Simulation summary

* cubic La4RhTe3 (I4132): r²SCAN+rVV10 magnetic moment per atom 0.06 Bohr magnetons per atom
* trigonal Ge2La3O14SbZn3 (P321): DFT-r2SCAN magnetic moment per atom 0.00 Bohr magnetons per atom
* BaPdGe (P213): DFT-r2SCAN magnetic moment per atom 0.00 Bohr magnetons per atom
* orthorhombic BeCo3Si2 (P212121): DFT-r2SCAN magnetic moment per atom 0.29 Bohr magnetons per atom
* tetragonal C5N4Ta4Zr5 (I4/mmm): DFT-r2SCAN magnetic moment per atom 0.00 Bohr magnetons per atom
* orthorhombic La2Ni2Zn (Immm): DFT-r2SCAN magnetic moment per atom 0.00 Bohr magnetons per atom
* ZnIn3As3Se (R3m): r²SCAN+rVV10 magnetic moment per atom 0.00 Bohr magnetons per atom
* orthorhombic Al6Ni9Si10 (Imm2): DFT-r2SCAN magnetic moment per atom 0.00 Bohr magnetons per atom
* rhombohedral AlGa3Mo (R-3m): DFT-r2SCAN magnetic moment per atom 0.00 Bohr magnetons per atom
* triclinic Al2CdCsGa3Se9Te3Zn3 (P1): r²SCAN+rVV10 magnetic moment per atom 0.00 Bohr magnetons per atom
* rhombohedral O6TeW (R-3): r²SCAN+rVV10 magnetic moment per atom 0.00 Bohr magnetons per atom
* rhombohedral C8Na3O8Zr12 (R-3m): DFT-PBEsol magnetic moment per atom 0.00 Bohr magnetons per atom
* orthorhombic MoSi16Ta7 (P222): DFT-r2SCAN magnetic moment per atom 0.00 Bohr magnetons per atom
* CoPt2Cu (P4/mmm): DFT-r2SCAN magnetic moment per atom 0.67 Bohr magnetons per atom
* cubic BaNiO6SrW (F-43m): DFT-HSE06 magnetic moment per atom 0.00 Bohr magnetons per atom
* triclinic Ba16I48SrV7 (P-1): r²SCAN+U+rVV10 (remark: the magnetic order is undecided) magnetic moment per atom 0.29 Bohr magnetons per atom
* orthorhombic Mg2O4Ti (Pnma): DFT-r2SCAN magnetic moment per atom 0.00 Bohr magnetons per atom
* monoclinic IrO32Sr16TaTi6 (P2/m): r²SCANh magnetic moment per atom 0.00 Bohr magnetons per atom
* hexagonal LiNi5Sn3 (P6322): DFT-r2SCAN (remark: the magnetic order is undecided) magnetic moment per atom 0.02 Bohr magnetons per atom
* cubic Cd4Ir (Im-3m): DFT-r2SCAN magnetic moment per atom 0.00 Bohr magnetons per atom
* CaAg7BeIn23As16Se16 (P1): HSEsol magnetic moment per atom 0.00 Bohr magnetons per atom
* Y5Ni10Cu2 (Imm2): DFT-r2SCAN magnetic moment per atom 0.00 Bohr magnetons per atom
* triclinic B2GdO6Ti (P-1): r²SCAN+U (remark: the magnetic order is undecided) magnetic moment per atom 0.00 Bohr magnetons per atom
* tetragonal Al6CaLi2N8Sr (P42/m): DFT-r2SCAN magnetic moment per atom 0.00 Bohr magnetons per atom